{"formula": "a-In-Zn-O (cation ratio In:Zn = 2:1)", "case": "In atom (with a share of the trapped electrons; neighbours O at 2.20, 2.26, 2.30 and 2.53 Å; nearest metal Zn at 2.80 Å; 2.45 Å from the defect) at interstitial H (charge -1; as a hydroxyl; nearest metals In at 2.4 Å, In at 2.7 Å, In at 2.7 Å, In at 2.8 Å and Zn at 2.8 Å)", "xc": "r2SCAN", "remark": "not checked against measurements; a learned potential made the glass; the structure isn't a minimum in HSE06; it may ionize in a larger cell; metals trap two of the electrons, and in HSE06 such forms are almost never as stable as charge +1; without the cell's charged background, about 0.2 eV higher per unit of positive charge; with the core hole its sign may differ", "In 1s BE shift (initial state only) vs. mean In BE of the defect-free film [eV]": 0.51, "initial-state ΔBE(In 1s) vs. the same atom without the defect [eV]": 0.48}
{"formula": "amorphous In-Ga-Zn oxide (In:Ga:Zn = 3:1:1)", "case": "In atom (neighbours O at 2.00, 2.03, 2.04 and 2.16 Å; nearest metal Ga at 3.07 Å; 2.23 Å from the defect) at an O vacancy (charge +2; the missing O was bonded to 4 In; nearest metals In at 2.2 Å, In at 2.5 Å, In at 2.6 Å, In at 2.7 Å and In at 3.1 Å)", "xc": "r2SCAN", "remark": "not checked against measurements; a learned potential made the glass; without the cell's charged background, about 0.2 eV higher per unit of positive charge; with the core hole its sign may differ", "In 1s BE shift (initial state only) vs. mean In BE of the defect-free film [eV]": 0.69, "initial-state ΔBE(In 1s) vs. the same atom without the defect [eV]": 0.80}